First-principles data

At the PBEsol on r2SCAN+rVV10 geometries level, a free-standing (-111) film of 6 cation layers cut from monoclinic (P21/c) ZrO2 (with 2 H2O taken up on each face, doped with 1 Si for Zr per 44 Å² cell, dopants in the outermost cation layer) (remark: the same calculation in r2SCAN+rVV10 missed its lab check; includes a lasting rearrangement of the host) shows a segregation energy from the film's middle (negative if favorable) of -1.363 eV per Si.